O2 on a-HfO2 with 6.7 F per nm², undissociated, 0.84 molecules/nm² by r²SCAN+rVV10 in VASP (remark: not checked against measurements; one small patch, and a learned potential made the glass; the surface is metastable, as it has a lower form) => adsorbate binding energy Eb (more negative = stronger binding) -0.30 eV
Si2H6 adsorbed on Ni/Si-terminated NiSi(111) by optB88-vdW//rev-vdW-DF2 (remark: the same calculation in rev-vdW-DF2 missed its lab check; some starts fell apart, so it may be short-lived) => adsorption energy ΔE_ads (exothermic negative) -0.31 eV, reaction energy of formation from gaseous SiH4 and gaseous H2 -0.18 eV
CF2 adsorbed on Si(111), with one CH3 on each top Si atom, coverage 0.87 per nm², intact by rev-vdW-DF2//r²SCAN+rVV10 (remark: not checked against measurements; at best metastable, as a reacted form is lower in r2SCAN+rVV10) => adsorbate binding energy Eb (more negative = stronger binding) -0.12 eV
trimethyl(pyrrolidino)silane adsorbed on Si0.5Ge0.5(100)-(2×1), with one H on each dimer atom, undissociated, 0.82 molecules/nm² by ωB97M-V//r²SCAN+rVV10 (remark: not checked against measurements; one random arrangement of the alloy) => adsorbate binding energy Eb (more negative = stronger binding) -0.62 eV
ZnMe2 adsorbed on bare amorphous InGaZnO4, undissociated, 0.86 molecules/nm² by ωB97M-V//r²SCAN+rVV10 (remark: not checked against measurements; one small patch, and a learned potential made the glass; at best metastable, as a reacted form is lower in r2SCAN+rVV10) => adsorbate binding energy Eb (more negative = stronger binding) -1.24 eV
NEt3 adsorbed on α-cristobalite SiO2(101) with 2.4 OSiMe3 and 2.4 OH per nm², undissociated, 0.61 molecules/nm² by r²SCAN+rVV10 (remark: not checked against measurements; distant slab atoms move, so it may depend on the cell's size; one of several forms of this termination) => adsorbate binding energy Eb (more negative = stronger binding) -0.62 eV
imidazole adsorbed on Mo(110), with half a layer of O in threefold hollows (2×1), undissociated, 0.89 molecules/nm² by r²SCAN+rVV10 (remark: not checked against measurements; at best metastable, as a reacted form is lower in r2SCAN+rVV10) => adsorbate binding energy Eb (more negative = stronger binding) -1.44 eV
H2S on β-Si3N4(0001) with surface coverages of 6.0 NH2/nm² and 6.0 NH/nm², undissociated, 0.67 molecules/nm² by RPBE-D3//r²SCAN+rVV10 (remark: not checked against measurements) => adsorbate binding energy Eb (more negative = stronger binding) -0.33 eV
Ti(OiPr)4 adsorbed on amorphous Al2O3 with 7.2 OH per nm², coverage 0.45 per nm², intact by HSE06-D3//r²SCAN+rVV10 (remark: not checked against measurements; one small patch, and a learned potential made the glass; the surface is metastable, as it has a lower form; a bond of the surface opens) => adsorbate binding energy Eb (more negative = stronger binding) -2.16 eV
SiH2(NEt2)2 adsorbed on a free monolayer of MoS2, undissociated, 0.72 molecules/nm² by ωB97M-V//r²SCAN+rVV10 (remark: not checked against measurements) => adsorbate binding energy Eb (more negative = stronger binding) -0.83 eV
Ti(NMe2)4 adsorbed on a free monolayer of h-BN, undissociated, 0.74 molecules/nm² by r²SCAN+rVV10 (remark: not checked against measurements) => adsorbate binding energy Eb (more negative = stronger binding) -0.62 eV
Hf(NMe2)4 adsorbed on bare Ru(0001), coverage 0.99 per nm², intact by vdW-DF2 (remark: the same calculation in r2SCAN+rVV10 missed its lab check) => adsorbate binding energy Eb (more negative = stronger binding) -1.82 eV
Ni(acac)2 adsorbed on Al/Ni-terminated NiAl(110) precovered with 2.4 CH3 per nm², 1.64 nm² cell, acac: acetylacetonate by r²SCAN+rVV10//rev-vdW-DF2 (remark: the same calculation in rev-vdW-DF2 missed its lab check on clean surfaces) => adsorption energy ΔE_ads (exothermic negative) -2.37 eV, ΔΔE_ads vs. clean surface (positive = weaker binding) -0.02 eV
pyridine adsorbed on fluorinated monoclinic ZrO2(-111), with 18.0 F per nm², undissociated, 0.75 molecules/nm² by rev-vdW-DF2//r²SCAN+rVV10 (remark: not checked against measurements; the surface is metastable, as it has a lower form; a bond of the surface opens) => adsorbate binding energy Eb (more negative = stronger binding) -1.20 eV
CH2NH–MoSi2(110) adsorption system (tetragonal substrate, molybdenum/silicon surface termination) by rev-vdW-DF2 (remark: this method missed its lab check) => adsorption energy ΔE_ads (exothermic negative) -2.16 eV, formation energy taking CH4(g), NH3(g) and H2(g) as reference states 0.24 eV
adsorbed N2O on hydroxylated anatase-TiO2(001), 4.7 terminal OH/nm², undissociated, 0.78 molecules/nm² by ωB97M-V//r²SCAN+rVV10 (remark: not checked against measurements; the real surface's reconstruction is left out) => adsorbate binding energy Eb (more negative = stronger binding) -0.36 eV
SiHBr3_ads on tungsten (110) by r²SCAN+rVV10//rev-vdW-DF2 (remark: the same calculation in rev-vdW-DF2 missed its lab check; some starts fell apart, so it may be short-lived) => adsorption energy ΔE_ads (exothermic negative) -1.05 eV, formation energy taking HBr(g), SiH4(g) and H2(g) as reference states -3.46 eV
SiCl2I2(ads) on TiSi2(021) (C49 structure, Si termination, a < c < b) by rev-vdW-DF2 (remark: this method missed its lab check) => adsorption energy ΔE_ads (exothermic negative) -0.62 eV, formation energy with HCl(g), SiH4(g), HI(g) and H2(g) as reference species -3.48 eV
HCl adsorbed on bare diamond(100), with symmetric dimers (2×1), coverage 0.99 per nm², intact by r²SCAN+rVV10 (remark: this method missed its lab check; a lower magnetic state wasn't used; at best metastable, as a reacted form is lower in r2SCAN+rVV10) => adsorbate binding energy Eb (more negative = stronger binding) -0.24 eV